Calculated properties

Within DD-r2SCAN, the N_O–Hᵢ center in bixbyite indium(III) oxide (net spin 0 μB at charge +2 and 1 μB at charge +1, in a metastable form at charge +2) (remark: one charge is never the lowest (negative U); a lower electronic state was found; one vibration describes it poorly; the host also self-traps holes; from an extrapolated curve; such barriers missed their lab check, and real ones can be far lower) is found to have a Marcus capture barrier (hole capture at charge +1) of 0.22 eV.

Within r2SCAN, the point defect Pt_Mg in magnesium oxide [Fm3̄m] (net spin 2 μB at charge 0 and 1 μB at charge -1) (remark: such barriers missed their lab check, and real ones can be far lower) is found to have a Marcus capture barrier (electron capture at charge 0) of 0.00 eV, a classical capture barrier from the configuration-coordinate curves (hole capture at charge -1) of 1.53 eV and a Marcus capture barrier (hole capture at charge -1) of 1.25 eV.

The Mg_Si–Liᵢ center in quartz (silica) [P3₂21] (net spin 2 μB at charge +1 and 1 μB at charge 0) was studied in HISS (remark: the spin is unsure; such barriers missed their lab check, and real ones can be far lower), where its Marcus capture barrier (hole capture at charge 0) equals 0.01 eV.

Si on Hf's site next to a vacancy of O in monoclinic HfO2 [P21/c] (on the O site with 3 Hf neighbours at a mean 2.08 Å, net spin 0 μB at charge 0 and 1 μB at charge -1) was studied in DD-r2SCAN (remark: one vibration describes it poorly; the carrier changes its orbital on the way; the host also self-traps holes; such barriers missed their lab check, and real ones can be far lower), where its Marcus capture barrier (hole capture at charge -1) equals 2.23 eV.